First-principles data

Calculations on an interstitial H atom close to the interface between Al$_2$O$_3$ and 4H-SiC(0001) (4.9 Å into the amorphous Al2O3 from interface 1, the Si face, (0001), of 4H-SiC against Al2O3, bonded to 1 O at charge +1, bonded to 2 Al at charge -1) with r2SCAN meta-GGA (remark: one site in one model; shallow levels aren't counted; its depth differs with its charge) yield a lowest-formation-energy charge state with the Fermi level at the valence band edge of 4H-SiC of 1 e and a stable charge state at the CBM of 4H-SiC of -1 e.

With HSE06 hybrid DFT, we obtain for a regular C-C bond near the interface of SiO2 on the polar faces of 4H-SiC (model 4) (1.1 Å into the 4H-SiC from interface 1, the Si face, (0001), of 4H-SiC against SiO2) (remark: one site in one model; shallow levels aren't counted; the defect moves or rebonds away from this site) a lowest-formation-energy charge state with the Fermi level at the valence band edge of 4H-SiC of 2 e and a stable charge state at the CBM of 4H-SiC of 0.00 e.